DFT results

At the HSE06 on r²SCAN geometries level, an H atom (neighbours Ga at 1.62 Å (which has 4 O); nearest O at 2.43 and 2.50 Å) at interstitial H (charge -1; as H on metal; nearest metals Ga at 1.6 Å, Ga at 2.3 Å, Ga at 2.8 Å, Ga at 2.9 Å and Zn at 3.0 Å) in amorphous Ga-Zn oxide (Ga:Zn = 5:1) (remark: such values missed their lab check, which had only other elements; a learned potential made the glass; usually not the lowest form at this charge) shows a quadrupole coupling C_Q of ²H of 0.066 MHz and a field-gradient asymmetry η of 0.07.